First-principles data

Compound	Symmetry	Case	Method	Remark	Result
Be4FeSi	F-43m	Mn substituting for Fe, 1 in 8	DFT (LDA)	-	substitution energy E_sub 0.76 eV
IrNiSe4	C2/m	2D sheet, 1 layer	rev-vdW-DF2	doubtful: it includes the strain energy of another functional's geometry	formation energy per atom -0.12 eV atom⁻¹
LaIrGa3	I4mm	(100) surface, 6.4 Å film	BLYP	doubtful	electronic density of states near the Fermi level (within about 0.2 eV) 0.724 states/eV per atom
UPtAl	P-62m	Sn substituting for Al, 1 in 9	SOGGA	-	electronic density of states near the Fermi level (within about 0.4 eV) 1.826 states/eV per atom; spin polarization near EF 66.41 %; net μ_spin per cell 18.17 Bohr magnetons; max. atomic spin moment ms 1.947 Bohr magnetons
ZrPd2Zn2 (1 0 1)	P4/mbm	10.6 Å film	rev-vdW-DF2	-	electron work function 4.21 eV
Hg4AgPd4	I4/mmm	-	OFR2	-	electronic density of states near the Fermi level (within about 0.4 eV) 0.313 states/eV per atom
LiYPo2	R-3m	(11-20) surface, 13.1 Å film	HSE12	doubtful: it includes the strain energy of another functional's geometry	surface energy per unit area 0.53 J m⁻²
Ba2GeO2Te2	P21/m	(010) surface, 15.9 Å film	HSE03	-	calculated energy gap 1.59 eV
Ti6O	C2/m	P substituting for O, 1 in 4	DFT-PBEsol	-	electronic density of states near the Fermi level (within about 0.4 eV) 0.931 states/eV per atom
CdZnO2	Pna21	-	HLE16	-	calculated lowest direct bandgap 2.153 eV
Zr4PtGa	I422	Ta dopant on a Zr site, 1 in 16	DFT-r2SCAN	-	electronic density of states near the Fermi level (within about 0.4 eV) 0.988 states/eV per atom
LuIrSn (10-10)	P-62m	19.3 Å film	HSE12	doubtful	electronic density of states near the Fermi level (within about 0.2 eV) 0.464 states/eV per atom
Ru4Al3B2	P4/mmm	neutral antisite Al on the B sublattice, 36-atom cell, from the pure elements	DFT-HSE06	doubtful: it includes the strain energy of another functional's geometry	defect formation enthalpy ΔHf 1.45 eV
ordered In0.75Al0.25P0.5As0.5	C2	neutral vacant Al site, 32-atom cell, from the pure elements	BEEF-vdW	doubtful: it includes the strain energy of another functional's geometry	defect formation enthalpy ΔHf 3.82 eV
ordered W0.5Mo0.5S2	-	neutral antisite S on the Mo sublattice in a sheet, 24-atom cell, from the pure elements	rSCAN	doubtful: it includes the strain energy of another functional's geometry	defect formation enthalpy ΔHf 6.75 eV
Sr2AgGa	P21/m	neutral vacant Sr site (next to 4 Ag and 3 Ga), 32-atom cell	DFT-r2SCAN	-	electronic density of states near the Fermi level (within about 0.4 eV) 0.683 states/eV per atom